Simulation summary

- reaction (Cp)* → CHCHCHCHCH* on Si-terminated C49-TiSi2(021) (axes a < c < b): harmonic transition-state theory on RPBE//rev-vdW-DF2 log10 of the forward rate constant in s⁻¹ (200 °C) 1.1, log10 of the forward rate constant in s⁻¹ (300 °C) 3.1, log10 of the forward rate constant in s⁻¹ (400 °C) 4.4, log10 of the backward rate constant in s⁻¹ (300 °C) 5.1
- pristine Ru(0001), reaction Ru(dmpd)2 → C14H21Ru* + H* (by C-H scission; Ru(dmpd)2 = bis(2,4-dimethylpentadienyl)ruthenium) at a full inhibitor layer of acetylacetone (enol) (bound by Hacac → C5H7O2* + ½ H2; 2.5 per nm²), less one molecule per cell,, 1.57 nm² supercell, gas pressure 10 Pa: transition-state theory on optB88-vdW//r2SCAN+rVV10 (remark: not checked against measurements; with estimated vibrations) Arrhenius activation energy of the reaction from the adsorbed state (250 °C) 0.69 eV, log10 of the rate constant of the reaction from the adsorbed state in s⁻¹ (250 °C) 5.7, log10 of the reverse rate constant in s⁻¹ (250 °C) 7.0, log10 of the reaction probability per collision (250 °C) -2.8
- polar Pca2₁ phase of HfO2 with 6.25 cat.% Sc and compensating vacancies on 1.56% of O sites, single-domain (111) epitaxial film at 0% in-plane biaxial strain, single Hf30Sc2O63 SQS, 1 ∥ long axis, 3 ∥ polarization defined relative to the fluorite phase: LDA (remark: not checked against measurements) piezoelectric constant e33 -1.26 C/m², piezoelectric constant e31 -1.06 C/m², piezoelectric constant e32 -1.26 C/m², piezoelectric constant e15 -0.12 C/m², piezoelectric constant e24 0.70 C/m²
- LuAuSi [P-6m2], geometry optimized at the r²SCAN level: r2SCAN + Boltzmann transport with a constant relaxation time (remark: this method missed its lab check on Hall coefficients for a constant mean free path; the mean Hall coefficient's sign depends on the scattering that is assumed) ordinary weak-field Hall coefficient at 295 K (negative if electron-like) (field along a) 32.7 ×10⁻¹⁰ m³/C, ordinary weak-field Hall coefficient at 295 K (negative if electron-like) (field along c) 93.9 ×10⁻¹⁰ m³/C, ordinary weak-field Hall coefficient at 295 K (negative if electron-like) (averaged over directions) 53.1 ×10⁻¹⁰ m³/C
- HfSiO4 [I41/amd], Si-site vacancy (VSi), charge -2, spin 1, about C2 symmetry, nucleus: O with 2 Hf at 2.05 to 2.13 Å and 1 O at 2.22 Å, with the most spin, mean of 2 alike: HSE06 (remark: this charge is never the stable one) principal ¹⁷O hyperfine value (smallest in size) 31.7 MHz, principal ¹⁷O hyperfine value (middle in size) 33.2 MHz, principal ¹⁷O hyperfine value (largest in size) -163 MHz, core-polarization part of the isotropic ¹⁷O hyperfine coupling 55.7 MHz
- LuPt [Pnma], crystal structure from r²SCAN, cell edges b, c, a in order of increasing length: PBEsol product ρλ of resistivity and mean free path (constant mean free path, along a) 14.6 ×10⁻¹⁶ Ω m², product ρλ of resistivity and mean free path (constant mean free path, along b) 11.8 ×10⁻¹⁶ Ω m², product ρλ of resistivity and mean free path (constant mean free path, along c) 22.1 ×10⁻¹⁶ Ω m², product ρλ of resistivity and mean free path (constant mean free path, from the conductivity's mean over directions) 15.1 ×10⁻¹⁶ Ω m²
- Pb interstitial in hydrogenated amorphous silicon carbonitride (a-SiCN:H, 39 at.% H), charge state 0, ground-state site in each structural model, averaged over models: r2SCAN+rVV10 on r2SCAN geometries (remark: not checked against measurements; the glass is a bond-switching model) solution energy (against bulk Pb) 1.11 eV, solution energy (against a free Pb atom) -1.99 eV
- amorphous In-Ga-Zn oxide (In:Ga:Zn = 3:1:1), Zn atom (neighbours O at 1.88, 1.90, 2.05 and 2.07 Å; nearest metal Zn at 2.76 Å), defect-free, quenched sample 2: r2SCAN ΔSCF (remark: not checked against measurements; a learned potential made the glass) core-level Zn 2p binding-energy shift (relative to its element's mean in the defect-free film) -0.12 eV
- TiN(111), with a full layer of O in the places of the next N, and H on one O in three, In atom (bonded to 3 C, and to O of the surface) of intact adsorbed InMe3, coverage 1.08 per nm²: r2SCAN ΔSCF on r2SCAN+rVV10 geometries (remark: not checked against measurements; an idealized termination) initial-state part of the In 3d5/2 shift (relative to In bonded to 3 C in gaseous InMe3, after adding the adsorbate-free surface's work function) -1.00 eV
- dissociative electron attachment to gas-phase CF3CF2CHF2 forming CHF2⁻ and C2F5, parent molecule: 1,1,1,2,2,3,3-heptafluoropropane: PBE0-D3(BJ)//ωB97X-D3(BJ) (remark: not checked against measurements) thermochemical threshold energy at 0 K 3.18 eV
- single Mo adatom on Co(0001) with Ni in a quarter of its top layer: transition-state theory on r2SCAN+rVV10 with RPBE's prefactor (remark: not checked against measurements; functionals disagree on its spin; the added element's arrangement is assumed) rate per path of hopping in the easiest direction (25 °C) 6.6e+07 s⁻¹, rate per path of hopping in the easiest direction (100 °C) 5.6e+08 s⁻¹, rate per path of hopping in the easiest direction (250 °C) 6.3e+09 s⁻¹, rate per path of hopping in the easiest direction (400 °C) 2.4e+10 s⁻¹
- Rh [Fm-3m], H–vacancy complex, H at a site neighboring 3 Rh: r²SCAN vibrational energy ħω of H in the fixed host (lowest of three modes) 97 meV, vibrational energy ħω of H in the fixed host (middle of three modes) 97 meV, vibrational energy ħω of H in the fixed host (highest of three modes) 141 meV
- amorphous gallium-zinc oxide (1:1 Ga:Zn), Ga atom (neighbours O at 1.83, 1.85, 1.86 and 1.92 Å; nearest metal Zn at 2.93 Å; 6.03 Å from the defect) at an O vacancy holding one H (charge 0; as H on metal; the missing O was bonded to 3 Ga; nearest metals Ga at 1.8 Å, Ga at 1.9 Å, Ga at 2.3 Å, Zn at 3.1 Å and Zn at 3.2 Å): LAK on r2SCAN geometries (remark: a learned potential made the glass; this form is never the stable one in HSE06) net s spin on the atom (in its PAW sphere) -0.001 electrons, net p spin on the atom (in its PAW sphere) -0.002 electrons, net d spin on the atom (in its PAW sphere) 0.000 electrons
- Sr + Cs system (two neutral atoms in free space), lowest state found, referenced to the free atoms: scalar-relativistic Hartree-Fock (remark: not checked against measurements) interaction energy (0.8 Å apart) 638.3 eV, interaction energy (0.9 Å apart) 415.6 eV, interaction energy (1 Å apart) 284.6 eV, interaction energy (1.1 Å apart) 201.1 eV, interaction energy (1.2 Å apart) 144.4 eV, interaction energy (1.3 Å apart) 104.7 eV
- gaseous AlCl2Br, name: bromodichloroaluminium: PBE0-D3(BJ)//ωB97X-D3(BJ) (remark: not checked against measurements) vertical electron affinity 0.26 eV, adiabatic electron affinity 1.51 eV, anion vertical detachment energy 2.71 eV
- anatase TiO2 [I41/amd], Al dopant on a Ti site (AlTi), charge 0, spin 1/2, about Cs symmetry, nucleus: O with 3 Ti at 1.92 to 2.00 Å, 2.72 Å from the atom with the most spin, mean of 2 alike: HSE06 (remark: a lower, rearranged state exists) principal ¹⁷O hyperfine value (smallest in size) -2.08 MHz, principal ¹⁷O hyperfine value (middle in size) -2.24 MHz, principal ¹⁷O hyperfine value (largest in size) -21.2 MHz, core-polarization part of the isotropic ¹⁷O hyperfine coupling 5.25 MHz
- amorphous multicomponent oxide with In, Ga and Zn cations in a mole ratio of 4:2:3, Zn atom (bonded to 4 O at 1.91 to 2.17 Å), defect-free, melt-quenched sample 1: r2SCAN with semicore states (remark: such values missed their lab check; a learned potential made the glass) quadrupole coupling C_Q of ⁶⁷Zn -21.0 MHz
- a-SiO2 functionalized with OH at 4.1 groups/nm², Si atom (in a molecule with no bond to the surface; bonded to 2 H and 2 N) of intact adsorbed SiH2(NHtBu)2, adsorbed at a surface density of 0.69 × 10¹⁴ per cm²: PBEsol ΔSCF on r2SCAN+rVV10 geometries (remark: not checked against measurements; one small patch, and a learned potential made the glass; the surface is metastable, as it has a lower form) core-level Si 2p3/2 binding-energy shift (relative to Si bonded to 2 H and 2 N in gaseous SiH2(NHtBu)2) 0.11 eV
- H-covered Si(110), reaction SiHSiH3(g) + H* → SiH2(SiH3)* (insertion in a surface bond) at a surface Si atom, 1.25 nm² cell: ωB97M-V//r2SCAN+rVV10 (remark: not checked against measurements; a structure isn't fully relaxed) reaction energy (from the separated reactants to the product) -2.69 eV
- zinc-blende GaAs [F-43m], Cl on As's site, charge +2: r²SCAN (remark: such values missed their lab check, which had only other elements; one k-point can split like atoms by about 0.3 eV) initial-state Ga 2p binding-energy shift from the perfect crystal (one atom 2.7 Å from the defect's centre) 1.11 eV, initial-state Ga 2p binding-energy shift from the perfect crystal (mean over 3 atoms 2.8 Å from the defect's centre) 1.12 eV
- hydrogenated a-SiC containing 42 atom % H (Si40C44H60 supercell), reaction Si-Si + HF → Si-F + H-Si of one molecule with one Si-Si bond, selected typical bond: 2.48 Å, target Si coordination: 3 C and 1 Si, leaving Si coordination: 3 C and 1 Si, angles to the bond at the leaving atom: 99°, 107°, 110°: r2SCAN+rVV10 (remark: the glass is a bond-switching model; other bonds change too; the highest of 2 saddles) zero-point correction to the transition-state energy (relative to the free gas and the empty glass) -0.02 eV
- regular B-N bond near the interface of h-BN on monolayer WSe2, 1.9 Å into the h-BN from interface 1, total charge 0, reaction: among the atoms of B-N + H2, a step that breaks H-H and forms B-H and N-H: RPBE + transition-state theory with a kT/h prefactor (remark: one path at one site in one model; a more direct path may be much lower; may include a change elsewhere in the stack; not checked against measurements) log10 of the zero-point-corrected forward rate per second (at 125 °C) -9.8, log10 of the zero-point-corrected forward rate per second (at 400 °C) -0.3, log10 of the zero-point-corrected reverse rate per second (at 125 °C) 8.4, log10 of the zero-point-corrected reverse rate per second (at 400 °C) 10.5
- amorphous multicomponent oxide with In, Ga and Zn cations in a mole ratio of 5:1:3, O atom (bonded to 4 In at 2.14 to 2.47 Å), defect-free, melt-quenched sample 4: HSE06 on r2SCAN geometries (remark: such values missed their lab check; a learned potential made the glass) quadrupole coupling C_Q of ¹⁷O -3.66 MHz
- bare Si(001)-2×1 surface, reaction PH3(g) → PH2* + H* (dissociative adsorption) at neighbouring atoms of two dimers in one row (bare Ge and bare Ge), surface supercell of 2.36 nm²: r2SCAN+rVV10 (remark: the adsorbed state is at another site) zero-point correction to the activation barrier (from the adsorbed state) -0.12 eV, zero-point correction to the adsorption energy before reaction 0.09 eV